r²SCAN predicts that Li4CeY3Se8 (R-3m) has a ⟨q_Bader⟩(Li) of 0.91 e, a ⟨q_Bader⟩(Ce) of 1.78 e, a ⟨q_Bader⟩(Y) of 1.97 e and a ⟨q_Bader⟩(Se) of -1.42 e.
r²SCAN gives NiPt2Ge4 (R-3m) (remark: metallic, and in good metals electrons carry most of the heat) a Pugh's ductility index (B/G) of 3.43, a vl of 4.30 km/s, a S-wave velocity VS of 1.97 km/s, a mean sound speed of 2.22 km/s, a θ_Debye of 259 K and a minimum lattice contribution to the thermal conductivity of 0.70 W m⁻¹ K⁻¹.
r²SCAN shifted to the HSE06 gap predicts that Ca2CuWO6 (P21/c) has an E_onset (direct absorption, α = 1/μm) of 3.37 eV, a calculated absorption onset relative to the band gap of 0.50 eV, an E_onset (direct absorption, α = 10/μm) of 3.39 eV, a direct absorption coefficient at 589 nm of 0.00 per μm and a theoretical maximum power conversion efficiency of a 0.5 μm thick solar cell from direct absorption of 1.4 %.
r²SCAN gives BaPt2 (Fd-3m) a volume-normalised absorption cross-section of a small spherical particle in water over 400–700 nm of 18 μm²/μm³ and a volume-normalised absorption cross-section of a small spherical particle in water over 700–1350 nm of 4.4 μm²/μm³.
r²SCAN shifted to the HSE06 gap gives Na4In3AlS8 (R-3m) a refractive index extrapolated to infinite wavelength of 2.31, an ε∞ of 5.35, a real part of the complex refractive index at 589 nm of 2.42, a zero-frequency electronic birefringence Δn(0) of 0.111, a Δn at 589 nm of 0.137 and an Abbe number Vd of 17.
r²SCAN gives Tm4Rh7Ge6 (Im-3m) (remark: metallic, and in good metals electrons carry most of the heat) a Pugh's ductility index (B/G) of 1.72, a vl of 5.05 km/s, a S-wave velocity VS of 2.89 km/s, a mean sound speed of 3.21 km/s, a θ_Debye of 374 K and a minimum lattice contribution to the thermal conductivity of 0.92 W m⁻¹ K⁻¹.
r²SCAN gives Hf2Mn3Al (R-3m) a partial DOS of Hf 5d states at EF per eV and Hf atom of 1.06, a partial DOS of Mn 3d states at EF per eV and Mn atom of 0.58 and a partial DOS of Al 3p states at EF per eV and Al atom of 0.23.
r²SCAN+U gives Ca2MnPuO6 (R-3) an absolute value of the nuclear quadrupole coupling constant of manganese of 0.829 MHz, a highest pure quadrupole resonance frequency of manganese of 0.249 MHz, a zz component of the O electric-field-gradient tensor in its principal axis system of 5.59 ×10²¹ V/m², an oxygen electric field gradient (EFG) asymmetry parameter of 0.42, an absolute value of the nuclear quadrupole coupling constant of oxygen of 3.46 MHz and a highest pure quadrupole resonance frequency of oxygen of 1.00 MHz.
r²SCAN+U gives Sr2NiZrO6 (Fm-3m) a valence-band separation Ev1 − Ev2 of 0.00 eV.
r²SCAN predicts that Ca3Cu4Zn4 (I-43m) has a real part of the dielectric function at 633 nm of -11 and an imaginary permittivity ε″ at 633 nm of 8.2.
r²SCAN gives AgAu5Ga (P4/mmm) (remark: metallic, and in good metals electrons carry most of the heat) an electronic thermal conductivity from the Wiedemann–Franz law at room temperature of 96 W m⁻¹ K⁻¹, a Pugh's ductility index (B/G) of 6.55, a vl of 3.16 km/s, a S-wave velocity VS of 1.12 km/s, a mean sound speed of 1.28 km/s, a θ_Debye of 145 K and a minimum lattice contribution to the thermal conductivity of 0.44 W m⁻¹ K⁻¹.
r²SCAN predicts that Ba2Pd6SnGe (C2/m) has a zz component of the Ge electric-field-gradient tensor in its principal axis system of -10.7 ×10²¹ V/m², a germanium electric field gradient (EFG) asymmetry parameter of 0.21, an absolute value of the nuclear quadrupole coupling constant of germanium of 50.8 MHz and a highest pure quadrupole resonance frequency of germanium of 8.44 MHz.
r²SCAN+U+rVV10 shifted to the HSE06 gap gives Ti2I3Cl3 (Pm) a calculated absorption onset relative to the band gap of 0.09 eV, an E_onset (direct absorption, α = 10/μm) of 2.97 eV, a direct absorption coefficient at 589 nm of 0.00 per μm and a theoretical maximum power conversion efficiency of a 0.5 μm thick solar cell from direct absorption of 14.1 %.
HSE gives Na2MgRh2O6 (C2/m) a calculated minimum direct band gap of 0.92 eV.
r²SCAN+rVV10 gives Fr2NaYCl6 (Fm-3m) a minimum yttrium–chlorine bond distance d_min of 2.62 Å, a minimum sodium–chlorine bond distance d_min of 2.73 Å and a minimum francium–chlorine bond distance d_min of 3.78 Å.
r²SCAN predicts that CaAcMg2 (Fm-3m) has a minimum actinium–magnesium bond distance d_min of 3.52 Å and a minimum calcium–magnesium bond distance d_min of 3.52 Å.
r²SCAN predicts that Pd6AlBi (P4/mmm) has a per-atom electron population of the occupied Bi(6p) states of 2.9 and an occupied Bi 6p band center relative to the Fermi level of -4.61 eV.
r²SCAN gives Sc4AsSe4 (I4/m) an ε2^inter(0.5 eV) of 3.4, an ε2^inter(0.75 eV) of 1.7, an ε2^inter(1 eV) of 1.4, an ε2^inter(1.25 eV) of 2.0, an ε2^inter(1.5 eV) of 4.5 and an ε2^inter(2 eV) of 5.9.
r²SCAN gives TlBa2CuO5 (P4/mmm) an electronic density of states N(EF) with SO coupling of 0.38 per eV per atom.
r²SCAN predicts that RbSbTeO6 (P312) has a formation energy from the elements of -1.49 eV atom⁻¹.
r²SCAN predicts that FeCuSn4 (I4/mcm) has a cell volume per atom of 20.2 Å3/atom.
r²SCAN predicts that MoRhP2 (P63/mmc) has a density of states at the Fermi level of 0.42 per eV per atom.
r²SCAN+U gives Ba2Fe2Ti4O13 (C2/m) a d ln M/d ln V of 0.03 and a hydrostatic bulk modulus of 138 GPa.
r²SCAN+rVV10 predicts that C11H12ClF3N2O2RuS (P-1) has an average QTAIM atomic volume of N of 14.9 Å^3, an average QTAIM atomic volume of H of 6.3 Å^3, an average QTAIM atomic volume of Ru of 13.7 Å^3, an average QTAIM atomic volume of C of 9.1 Å^3, an average QTAIM atomic volume of O of 17.7 Å^3 and an average QTAIM atomic volume of S of 5.1 Å^3.